Simulation summary

r²SCAN+rVV10 gives Zr on the Ga site (ZrGa) (2-fold site) in FeGa₃ (P4₂/mnm) (site fraction 1/24) (remark: doubtful) a total spin moment m_s of the cell of 1 μB and a maximum local spin moment of 0.749 μB.
PBEsol gives the neutral P self-interstitial (Pᵢ) in CsNbP₂O₈ (C2/m) (36-atom supercell) a total spin moment m_s of the cell of 1 μB and a maximum local spin moment of 0.233 μB.
PBEsol+U predicts that Br on the O site (BrO) in Ni₂GeO₄ (Fd3̄m) (site fraction 1/16) has a total spin moment m_s of the cell of 15.08 μB and a maximum local spin moment of 1.782 μB.
PBEsol+SOC gives Mn on the Mg site (MnMg) (3-fold site) in low-pressure Mg₃BN₃ (site fraction 1/24) a total spin moment m_s of the cell of 4.935 μB, a maximum local spin moment of 4.094 μB and a max. abs. orbital moment on a single atom of 0.038 μB.
BEEF-vdW gives vanadium on the Cr site in scheelite-type SrCrO₄ (doped with 12.5% vanadium) a total spin moment m_s of the cell of 1 μB and a maximum local spin moment of 0.186 μB.
PBEsol predicts that a neutral Ga-site vacancy (VGa) (site 2 of 5) in ordered Ga₀.₆₂₅Al₀.₃₇₅P₀.₆₂₅As₀.₃₇₅ (P1) (32-atom supercell) (remark: doubtful: the moment doesn't fit the electron count, so bands are partly filled on this k-mesh) has a total spin moment m_s of the cell of 0.556 μB and a maximum local spin moment of 0.100 μB.
PBEsol gives N substituting for C (site 4 of 8) in TiSi7C8 (P3m1) (4.17% N) (remark: doubtful: the moment doesn't fit the electron count, so bands are partly filled on this k-mesh) a total spin moment m_s of the cell of 0.823 μB and a maximum local spin moment of 0.085 μB.
HSE06 gives Sn on the Ga site (SnGa) in Ga₂TaSbO₈ (Cmmm) (site fraction 1/8) (remark: doubtful) a total spin moment m_s of the cell of 0.000 μB and a maximum local spin moment of 0.000 μB.